Computed values

Crystal & Symmetry & Case & Functional & Remark & Result \\
\hline
Be/Ge co-doped rocksalt AlN with 16.7% Be and 16.7% Ge on the cation sites & - & stress-free, one quasi-random Al32Be8Ge8N48 cell & r2SCAN+rVV10 & - & Q_Bader(Al), mean 2.54 e; Q_Bader(Ge), mean 2.21 e; Q_Bader(Be), mean 1.74 e; Q_Bader(N), mean -2.35 e \\
AlN(10-10), with one NH2 on each top Al and one H on each top N & - & reaction N-AlMe(OiPr)* + NH3 + NH3 → N-Al(NH2)(OiPr)* + CH4 + NH3 (co-reactant's ligand exchange; following N-H* + AlMe2(OiPr) → N-AlMe(OiPr)* + CH4; the grafted Al is bonded to one N and one NH2 of the surface), 0.93 nm² cell & HSE06-D3(BJ)//r2SCAN+rVV10 & r2SCAN+rVV10 missed its lab check on barriers; a higher saddle may lie on the way; the saddle covers only a later part of the step; the saddle covers only part of the step & backward barrier from the adsorbed products 2.47 eV \\
gaseous HfCl2(NH3) & - & name: amminedichlorohafnium & r2SCAN-D4//ωB97X-D3(BJ) & not checked against measurements; another form is lower in this method; this method's vertical and adiabatic electronic energies are in an impossible order, so at least one is poor & adiabatic electron affinity (anion is a weakly bound complex of fragments) 0.53 eV \\
single Y atom adsorbed on a free-standing 1H-MoS2 monolayer containing one substitutional Re at one Mo site & - & - & RPBE on r2SCAN+rVV10 geometries & the same calculation in r2SCAN+rVV10 missed its lab check & energy of the transition state for crossing the sheet, with the free atom as zero 1.55 eV; ΔETS for passing through the sheet (ref. adatom on pristine sheet) 3.35 eV \\
amorphous In-Zn oxide (In:Zn = 2:1) & - & In atom (bonded to 5 O; to 6 O without the defect; 3.64 Å from the defect) at an O vacancy (charge 0; the missing O was bonded to 1 In and 2 Zn; nearest metals Zn at 1.7 Å, In at 1.8 Å, Zn at 2.4 Å, In at 3.5 Å and In at 3.5 Å) & HSE06 on r2SCAN geometries & such values missed their lab check, which had only other elements; a learned potential made the glass; includes a lasting rearrangement of the glass & indium-115 quadrupolar coupling C_Q -154 MHz \\
BN & F-43m & C_N–C_B complex, charge +1, spin 1/2, about Cs symmetry, nucleus: N with 4 B at 1.54 to 1.59 Å, 2.59 Å from the atom with the most spin, mean of 2 alike & hybrid DFT (HSE06) & - & Np↑ − Np↓ in the atom's PAW sphere 0.041 electrons \\
m-HfO2 & - & Si_Hf–F_O complex, charge 0, spin 1/2, on the O site with 3 Hf at a mean 2.08 Å, about C1 symmetry, nucleus: O with 3 Hf at 2.08 to 2.18 Å, 2.44 Å from the atom with the most spin & PBEsol on HSE06 geometries & - & isotropic ¹⁷O HFCC -58.8 MHz; ¹⁷O dipolar hyperfine coupling T (A∥ = a_iso + 2T) -6.34 MHz; ¹⁷O CQ 0.61 MHz; Voronoi atomic spin population ρ 0.061 electrons \\
amorphous InGaZnO4 quenched at 3 K/ps & - & O atom (neighbours Zn at 1.94 Å (which has 4 O), Zn at 2.03 Å (4 O), Zn at 2.11 Å (4 O), In at 2.13 Å (6 O); 3.46 Å from the defect) at an O vacancy (charge +2; the missing O was bonded to 2 In and 2 Zn; nearest metals Zn at 2.1 Å, In at 2.2 Å, In at 2.3 Å, Zn at 2.5 Å and Ga at 2.7 Å), 1 eV broadening, energy scale calibrated to ZnO's measured peak & r2SCAN with a full core hole & such values missed their lab check; a learned potential made the glass; includes a lasting rearrangement of the glass & O K-edge onset energy (σ = 0.25 Mb) 531.93 eV; E_centroid (O K-edge XAS, 528–548 eV) 538.40 eV; O K-edge NEXAFS peak position (1st of 3) 534.0 eV; hν at the 2nd of 3 O K-edge absorption maxima 536.3 eV; O K-edge absorption peak energy (3rd of 3 peaks) 543.0 eV \\
Mg-doped polar orthorhombic (Pca2_1) ZrO2 with Mg on 3.12% of cation sites, compensating vacancies on 1.56% and uncompensated vacancies on 1.56% of the O sites & - & stress-free, one quasi-random Zr31MgO62 cell, uniform polarization reversal with the polar and spacer layers swapping roles & DFT (r2SCAN) & the same calculation in r2SCAN+rVV10 missed its lab check; real films switch at far lower fields & intrinsic Ec from the steepest slope of the path (forward) 8.4 MV/cm; homogeneous-switching coercive field from the path's steepest slope, backward 4.1 MV/cm \\
α-cristobalite SiO2(101) with 4.9 NH2 per nm² & - & band of the N-C stretch of CH3 bonded to N (mixed with the N-C stretch of CH2 bonded to C and N; C-C stretch of CH3 bonded to C; the higher in wavenumber of 2 such; one mode per cell) at the reacting site after the step N-H* + Hf(NEtMe)4 → N-Hf(NEtMe)3* + HNEtMe, 1.6 nm² cell & r2SCAN+rVV10 & not checked against measurements; one of several forms of this termination; the product may have lower forms & IR intensity per cell with the field normal to the surface 5.8 km/mol \\
ordered Hf0.5Zr0.5O2 & Pc & Vac_O–Si_Hf complex, polar orthorhombic phase, Hf and Zr in alternate (001) planes, charge 0, at a 3-fold site of O, C1 symmetry, atom: the defect's Si, with 3 O and 1 Hf as neighbours & HSE06 at r2SCAN's lattice & the structure may be metastable in r2SCAN & highest single-atom vibrational wavenumber with all other atoms frozen 516 cm-1 \\
near-interfacial O_i defect in an a-HfO2/a-InGaZnO4 stack & - & 0.0 Å into the amorphous HfO2 from interface 1, bonded to 2 O at charge +2, bonded to 1 Ga + 1 Hf + 1 Zn at charge -2 & DFT (r2SCAN) & one site in one model; the glass itself may hold the carrier; includes a wider rearrangement of the stack; the defect moves or rebonds away from this site; the same calculation in HSE06 missed its lab check & E(+1/0) − EV, with EV of amorphous InGaZnO4 0.30 eV \\